DFT results

Calculations on a sheet of HfTiN2Cl2 (P21/m) (1 layer) with rSCAN yield an electron affinity of 5.22 eV.

With PET-OMat-S (machine-learned potential), we obtain for cubic Ag<sub>3</sub>Ca (Pm-3m, no. 221) a S-wave velocity of the polycrystalline material of 1.097 km/s and a Debye temperature derived from elastic moduli of 133.7 K.